{"formula": "SiC", "sg": "P63mc", "case": "recoiling Si atom, 4H polytype, on one of the polytype's inequivalent sites, bonded to 4 C, 192-atom cell at 0 K, kicked about 3° off [10-10], 17° from pointing at a bonded neighbour, on a line that passes 0.5 Å from the C atom 1.8 Å ahead", "xc": "r2SCAN molecular dynamics", "maximum PKA displacement at a recoil energy of 11.9 eV [angstrom]": 0.90, "maximum PKA displacement at a recoil energy of 17.2 eV [angstrom]": 1.27, "maximum PKA displacement at a recoil energy of 20.6 eV [angstrom]": 1.34, "maximum PKA displacement at a recoil energy of 22.6 eV [angstrom]": 1.45, "maximum PKA displacement at a recoil energy of 24.8 eV [angstrom]": 1.59, "maximum PKA displacement at a recoil energy of 27.1 eV [angstrom]": 1.76}
{"formula": "cubic elemental silicon", "sg": "Fd-3m, cubic", "case": "struck Si lattice atom, PKA coordinated by 4 Si, 144-atom supercell, 0 K, recoil direction [-0.04 -0.73 1], 35° from the direction to a bonded neighbor, impact parameter 0.6 Å with the Si atom 3.8 Å ahead", "xc": "r2SCAN molecular dynamics", "maximum PKA displacement at a recoil energy of 20.6 eV [angstrom]": 5.02, "maximum PKA displacement at a recoil energy of 24.8 eV [angstrom]": 5.14, "maximum PKA displacement at a recoil energy of 27.1 eV [angstrom]": 5.07, "maximum PKA displacement at a recoil energy of 29.7 eV [angstrom]": 5.11}
{"formula": "hafnium(IV) oxide", "case": "struck Hf lattice atom, monoclinic baddeleyite structure, axes a < b < c, β = 99°, bonded to 7 O, 192-atom cell at 0 K, kicked about 3° off [100], 33° from pointing at a bonded neighbour, on a line that passes 1.1 Å from the O atom 1.7 Å ahead", "xc": "r2SCAN molecular dynamics", "remark": "may be off, as a trajectory didn't conserve energy well", "maximum PKA displacement at a recoil energy of 13.1 eV [angstrom]": 1.87, "maximum PKA displacement at a recoil energy of 14.3 eV [angstrom]": 2.13}
{"formula": "Ge", "sg": "Fd-3m", "case": "recoiling Ge atom, bonded to 4 Ge, 144-atom cell at 0 K, kicked along [0.69 1 -0.38], 54° from pointing at a bonded neighbour, on a line that passes 1.3 Å from the Ge atom 4.5 Å ahead", "xc": "r2SCAN molecular dynamics", "maximum PKA displacement at a recoil energy of 20.6 eV [angstrom]": 5.65, "maximum PKA displacement at a recoil energy of 24.8 eV [angstrom]": 5.96, "maximum PKA displacement at a recoil energy of 27.1 eV [angstrom]": 7.45, "maximum PKA displacement at a recoil energy of 29.7 eV [angstrom]": 7.54}
{"formula": "cubic magnesium monoxide", "sg": "Fm-3m, cubic", "case": "struck Mg lattice atom, PKA coordinated by 6 O, 184-atom supercell, 0 K, recoil direction [-1 -0.15 0.14], 12° from the direction to a bonded neighbor, impact parameter 0.4 Å with the O atom 2.0 Å ahead", "xc": "r2SCAN molecular dynamics", "maximum PKA displacement at a recoil energy of 61.6 eV [angstrom]": 2.30, "maximum PKA displacement at a recoil energy of 74 eV [angstrom]": 2.69, "maximum PKA displacement at a recoil energy of 81 eV [angstrom]": 4.70, "maximum PKA displacement at a recoil energy of 88.7 eV [angstrom]": 5.16}
{"formula": "hexagonal aluminium nitride", "sg": "P63mc, hexagonal", "case": "struck Al lattice atom, wurtzite, PKA bonded to 4 N, 192-atom supercell at 0 K, recoil direction [-0.51 0.89 -0.38 -1], 42° from the direction to a bonded neighbor, impact parameter 0.5 Å with the N atom 4.3 Å ahead", "xc": "r2SCAN molecular dynamics", "maximum PKA displacement at a recoil energy of 11.9 eV [angstrom]": 1.50, "maximum PKA displacement at a recoil energy of 14.3 eV [angstrom]": 1.68, "maximum PKA displacement at a recoil energy of 17.2 eV [angstrom]": 1.98, "maximum PKA displacement at a recoil energy of 20.6 eV [angstrom]": 2.44, "maximum PKA displacement at a recoil energy of 24.8 eV [angstrom]": 2.80, "maximum PKA displacement at a recoil energy of 29.7 eV [angstrom]": 3.06}
{"formula": "silicon(IV) oxide", "case": "struck Si lattice atom, alpha-quartz phase, 4 bonds to oxygen, simulation cell of 180 atoms at 0 K, initial velocity roughly 3° from straight at a bond partner, 3° from head-on to a bonded neighbour and 109° from c, O atom 1.6 Å forward along the launch line and 0.1 Å off it", "xc": "r2SCAN molecular dynamics", "maximum PKA displacement at a recoil energy of 11.9 eV [angstrom]": 0.64, "maximum PKA displacement at a recoil energy of 14.3 eV [angstrom]": 0.78, "maximum PKA displacement at a recoil energy of 17.2 eV [angstrom]": 0.84, "maximum PKA displacement at a recoil energy of 20.6 eV [angstrom]": 0.89, "maximum PKA displacement at a recoil energy of 24.8 eV [angstrom]": 0.92, "maximum PKA displacement at a recoil energy of 27.1 eV [angstrom]": 0.76}
{"formula": "cubic ordered Si0.5Ge0.5", "sg": "F-43m, cubic", "case": "struck Ge lattice atom, PKA bonded to 4 Si, 144-atom supercell, 0 K, recoil along [-0.08 -1 -0.75], 33° from the direction to a bonded neighbor, impact parameter 0.6 Å relative to the Ge atom 3.9 Å ahead", "xc": "r2SCAN molecular dynamics", "maximum PKA displacement at a recoil energy of 17.2 eV [angstrom]": 2.89, "maximum PKA displacement at a recoil energy of 20.6 eV [angstrom]": 3.15, "maximum PKA displacement at a recoil energy of 24.8 eV [angstrom]": 3.61, "maximum PKA displacement at a recoil energy of 29.7 eV [angstrom]": 4.65, "maximum PKA displacement at a recoil energy of 35.7 eV [angstrom]": 5.27, "maximum PKA displacement at a recoil energy of 42.8 eV [angstrom]": 5.99}
{"formula": "cubic gallium monoarsenide", "sg": "F-43m, cubic", "case": "struck As lattice atom, PKA coordinated by 4 Ga, 144-atom supercell, 0 K, recoil direction [0.32 -0.48 1], 26° from the direction to a bonded neighbor, impact parameter 1.1 Å with the Ga atom 2.2 Å ahead", "xc": "r2SCAN molecular dynamics", "maximum PKA displacement at a recoil energy of 17.2 eV [angstrom]": 2.81}
{"formula": "Al2O3", "case": "recoiling O atom, corundum structure, bonded to 4 Al, 190-atom cell at 0 K, kicked along [-0.57 1 -0.43 -0.25], 48° from pointing at a bonded neighbour, on a line that passes 1.1 Å from the O atom 4.5 Å ahead", "xc": "r2SCAN molecular dynamics", "maximum PKA displacement at a recoil energy of 11.9 eV [angstrom]": 1.24, "maximum PKA displacement at a recoil energy of 14.3 eV [angstrom]": 1.40, "maximum PKA displacement at a recoil energy of 17.2 eV [angstrom]": 1.58, "maximum PKA displacement at a recoil energy of 20.6 eV [angstrom]": 1.81, "maximum PKA displacement at a recoil energy of 24.8 eV [angstrom]": 2.20, "maximum PKA displacement at a recoil energy of 29.7 eV [angstrom]": 3.33}
{"formula": "trisilicon tetranitride", "case": "struck N lattice atom, β-Si3N4 structure, PKA off the threefold axes with 3 Si neighbors, 182-atom supercell, 0 K, recoil toward one neighbor at ~3° to that bond axis, 3° from the direction to a bonded neighbor, 90° from the c axis, impact parameter 0.1 Å with the Si atom 1.7 Å ahead", "xc": "r2SCAN molecular dynamics", "maximum PKA displacement at a recoil energy of 11.9 eV [angstrom]": 0.61, "maximum PKA displacement at a recoil energy of 14.3 eV [angstrom]": 0.71, "maximum PKA displacement at a recoil energy of 17.2 eV [angstrom]": 0.82, "maximum PKA displacement at a recoil energy of 20.6 eV [angstrom]": 0.97, "maximum PKA displacement at a recoil energy of 24.8 eV [angstrom]": 1.12, "maximum PKA displacement at a recoil energy of 29.7 eV [angstrom]": 1.30}
{"formula": "cubic carbon", "sg": "Fd-3m, cubic", "case": "struck C lattice atom, PKA coordinated by 4 C, 184-atom supercell, 0 K, recoil direction [-1 -0.32 -0.49], 54° from the direction to a bonded neighbor, impact parameter 0.4 Å with the C atom 2.9 Å ahead", "xc": "r2SCAN molecular dynamics", "maximum PKA displacement at a recoil energy of 11.9 eV [angstrom]": 0.96, "maximum PKA displacement at a recoil energy of 17.2 eV [angstrom]": 1.31, "maximum PKA displacement at a recoil energy of 20.6 eV [angstrom]": 1.56, "maximum PKA displacement at a recoil energy of 24.8 eV [angstrom]": 1.87, "maximum PKA displacement at a recoil energy of 29.7 eV [angstrom]": 2.39, "maximum PKA displacement at a recoil energy of 35.7 eV [angstrom]": 2.89}